DFT results

Task: estimate the r2SCAN meta-GGA result for Ca₂C₂Te (C2/m, No. 12).
Answer: bulk modulus 46 GPa